| compound | space group | case | theory | average Ni 2p3/2 screening shift [eV] |
|---|---|---|---|---|
| Ni2Pd3 | I4/mmm | element: Ni | r2SCAN | -1.03 |